DFT results

| Compound | System | Functional | Remark | Result |
|---|---|---|---|---|
| bare (101) surface of anatase TiO$_{2}$ | surface Ti atom (bonded to 5 O, and to O of the adsorbate; 0.7 Å below the adsorbate-free surface's top heavy atom) beside intact adsorbed H2O, adsorption density 0.86 nm⁻² | r2SCAN ΔSCF on r2SCAN+rVV10 geometries | its calibration, in a metal, may not carry over; less sure for a transition metal in a compound | core-level Ti 2p3/2 binding energy (from the vacuum level of the adsorbate-free surface, calibrated to one measured line) 463.47 eV |
| bare (001) surface of C54-TiSi$_{2}$ | surface Ti atom (bonded to 8 Si, and to Si of the adsorbate; level with the adsorbate-free surface's top heavy atom; one of 2 alike) beside reacted SiCl2 (split into Si (on Si and Ti) and 2 × Cl (on Ti)), adsorption density 0.64 nm⁻² | r2SCAN ΔSCF on r2SCAN+rVV10 geometries | its lab check passed, but had no case like this; the thin slab distorts; the surface is metastable, as it has a lower form; its calibration, in a metal, may not carry over; other products may be lower | core-level Ti 2p3/2 binding energy (from the Fermi level, calibrated to one measured line) 453.90 eV |
| clean TiN(100) slab | surface Ti atom (bonded to 5 N, and to N of the adsorbate; level with the adsorbate-free surface's top heavy atom; one of 2 alike) beside the adsorbed product of the step N2H4 → NHNH2* + H* (N2H4 dissociates at a bond to H), adsorption density 0.86 nm⁻² | RPBE ΔSCF on r2SCAN+rVV10 geometries | its lab check passed, but had no case like this; the program warned about the relaxation's electronic state; its calibration, in a metal, may not carry over; the product may have lower forms | core-level Ti 2p3/2 binding energy (from the Fermi level, calibrated to one measured line) 454.97 eV |
| clean Ge(100)-p(2×2) surface with asymmetric dimers | Ti atom (bonded to 4 N, and to Ge of the surface) of intact adsorbed Ti(NMe2)4, adsorption density 0.78 nm⁻² | r2SCAN ΔSCF on r2SCAN+rVV10 geometries | its lab check passed, but had no case like this; its calibration, in a metal, may not carry over; less sure, as electrons probably drifted into a level that the hole pulls down; less sure for a transition metal in a compound | core-level Ti 2p3/2 binding energy (from the vacuum level of the adsorbate-free surface, calibrated to one measured line) 460.54 eV |
| clean (0001) surface of titanium | surface Ti atom (bonded to 9 Ti, and to O of the adsorbate; level with the adsorbate-free surface's top heavy atom; one of 6 alike) beside reacted RuO4 (split into ORu (on Ti) and 3 × O (on Ti)), adsorption density 0.84 nm⁻² | r2SCAN ΔSCF on r2SCAN+rVV10 geometries | its lab check passed, but had no case like this; other products may be lower | core-level Ti 2p3/2 binding energy (from the Fermi level, calibrated to one measured line) 453.88 eV; core-level Ti 2p3/2 binding-energy shift (relative to the substrate's own line) 0.15 eV; initial-state part of the Ti 2p3/2 shift (relative to the substrate's own line) 0.23 eV; final-state (screening) part of the Ti 2p3/2 shift (relative to the substrate's own line) -0.08 eV |